First-principles data

I-42d MgGeP2(100)/I-42d MgSiAs2(100) heterojunction, coincidence cell 2
functional: r2SCAN+rVV10 with dielectric-dependent hybrid r2SCAN band edges
remark: not checked against measurements
VBM of MgGeP2 relative to MgSiAs2: -0.25 eV
CBM of MgGeP2 relative to MgSiAs2: 0.04 eV

P-3m1 HfS2(0001)/R3m MoS2(0001) heterojunction
functional: r2SCAN+rVV10 with HSE06 band edges
VBM of HfS2 relative to MoS2: -1.12 eV
CBM of HfS2 relative to MoS2: -0.69 eV

P-4m2 AlInAs2(001) [zincblende (100)]/F-43m CuI(100) heterojunction, coincidence cell 2
functional: r2SCAN+rVV10
remark: not checked against measurements
VBM of AlInAs2 relative to CuI: -0.07 eV
CBM of AlInAs2 relative to CuI: -0.47 eV

F-43m GaP(111)B on F-43m GaAs(111)A, fit 3
functional: HSE06 hybrid DFT
remark: not checked against measurements
VBM of GaP relative to GaAs: -0.52 eV
CBM of GaP relative to GaAs: 0.36 eV

I-42d ZnGeAs2(100)/I-42d ZnSnP2(100) heterojunction, coincidence cell 2
functional: r2SCAN+rVV10
remark: not checked against measurements
VBM of ZnGeAs2 relative to ZnSnP2: 0.37 eV
CBM of ZnGeAs2 relative to ZnSnP2: -0.32 eV

P-3m1 BaMg2As2(10-11)/P42/nmc ZrO2(100) heterojunction
functional: r2SCAN+rVV10 with HSE06 band edges
VBM of BaMg2As2 relative to ZrO2: 3.52 eV
CBM of BaMg2As2 relative to ZrO2: -0.60 eV

P63/mmc Na3As(0001)/P21/c Ba2Bi2O5(10-1) heterojunction
functional: r2SCAN+rVV10 with HSE06 band edges
VBM of Na3As relative to Ba2Bi2O5: 2.16 eV
CBM of Na3As relative to Ba2Bi2O5: 0.15 eV

P63mc AlN(10-10)/Pmc21 AlGaN2(010) [wurtzite (10-10)] heterojunction
functional: r2SCAN+rVV10 with HSE06 band edges
VBM of AlN relative to AlGaN2: -0.45 eV
CBM of AlN relative to AlGaN2: 0.81 eV

P-43m Cu3TaTe4(110)/Fm-3m KBr(110) heterojunction
functional: r2SCAN+rVV10 with HSE06 band edges
VBM of Cu3TaTe4 relative to KBr: 2.59 eV
CBM of Cu3TaTe4 relative to KBr: -1.29 eV

I41/a BaWO4(001) on P63/mmc K3As(10-11)
functional: r2SCAN+rVV10 with HSE06 band edges
VBM of BaWO4 relative to K3As: -4.87 eV
CBM of BaWO4 relative to K3As: 0.62 eV

I-42d CuInSe2(110)/P-4m2 AlInAs2(112) [zincblende (110)] heterojunction, coincidence cell 2
functional: HSE06 hybrid DFT
remark: not checked against measurements
VBM of CuInSe2 relative to AlInAs2: -0.06 eV
CBM of CuInSe2 relative to AlInAs2: -0.73 eV

F-43m BAs(110)/Ia-3 La2O3(110) heterojunction
functional: r2SCAN+rVV10 with HSE06 band edges
VBM of BAs relative to La2O3: 1.84 eV
CBM of BAs relative to La2O3: -1.32 eV

I-42d ZnSnSb2(100) on F-43m AgI(100), fit 2
functional: r2SCAN+rVV10 with dielectric-dependent hybrid r2SCAN band edges
remark: not checked against measurements
VBM of ZnSnSb2 relative to AgI: 2.02 eV
CBM of ZnSnSb2 relative to AgI: -0.62 eV

Pnma Sb2S3(100)/Pm-3m RbAu(100) heterojunction
functional: r2SCAN+rVV10 with HSE06 band edges
VBM of Sb2S3 relative to RbAu: -0.44 eV
CBM of Sb2S3 relative to RbAu: 1.17 eV

I-42d MgGeP2(001)/F-43m CdS(100) heterojunction
functional: r2SCAN+rVV10 with dielectric-dependent hybrid r2SCAN band edges
remark: not checked against measurements
VBM of MgGeP2 relative to CdS: 0.65 eV
CBM of MgGeP2 relative to CdS: 0.31 eV

Fddd Sc2Te3(001)/Ibam SiSe2(010) heterojunction
functional: r2SCAN+rVV10 with HSE06 band edges
VBM of Sc2Te3 relative to SiSe2: 2.11 eV
CBM of Sc2Te3 relative to SiSe2: -0.22 eV